| formula | space group | functional | result |
|---|---|---|---|
| ZrCo4Al | F-43m | DFT (r2SCAN) | interband ε_2 at 3 eV 18; interband ε_2 at 5 eV 10 |
| PtIr₇ | Fm3̄m, No. 225 | DFT (r2SCAN) | interband ε_2 at 0.5 eV 119; interband ε_2 at 0.75 eV 73; interband ε_2 at 1 eV 45; interband ε_2 at 1.25 eV 40; interband ε_2 at 1.5 eV 35; interband ε_2 at 2 eV 32 |